[r2SCAN+U] CuIrTeO6 [C2/c]: quadrupole coupling size (Ir) = 365 MHz, highest NQR line (Ir) = 184 MHz
[r2SCAN meta-GGA] L10 NbIr: quadrupole coupling size (Ir) = 140 MHz, highest NQR line (Ir) = 70.2 MHz
[r2SCAN+rVV10] CsAuP [Cmce]: quadrupole coupling size (Au) = 940 MHz, highest NQR line (Au) = 475 MHz
[r2SCAN meta-GGA] Mg₃Ir₂PtIn₃ [P-62m, hexagonal]: quadrupole coupling size (Ir) = 152 MHz, highest NQR line (Ir) = 76.1 MHz, field gradient Vzz (Pt) = 11.3 ×10²¹ V/m², field gradient's asymmetry (Pt) = 0.00
[r2SCAN meta-GGA] Co2Ni6Ir [C2/m]: quadrupole coupling size (Ir) = 85.0 MHz, highest NQR line (Ir) = 45.7 MHz
[r2SCAN meta-GGA] La₂Ir₂Ga [C2/c, monoclinic]: quadrupole coupling size (Ir) = 745 MHz, highest NQR line (Ir) = 404 MHz
[r2SCAN meta-GGA] Sc₃IrO [R-3c, rhombohedral]: quadrupole coupling size (Ir) = 610 MHz, highest NQR line (Ir) = 305 MHz
[r2SCAN meta-GGA] TiFeCo₂Ir₂Al₂ [P-4m2, tetragonal]: quadrupole coupling size (Ir) = 102 MHz, highest NQR line (Ir) = 58.2 MHz